Computed values

Q: What does HISS+SOC give for Ta2P3 (P-6m2, hexagonal) (on the lattice of Mo2P3)?
A: The calculated band gap E_g is 0.00 eV.

Q: What does r2SCAN+rVV10 give for Sn2Bi2Te5 (P-3m1)?
A: The m_e* is 0.16 m0.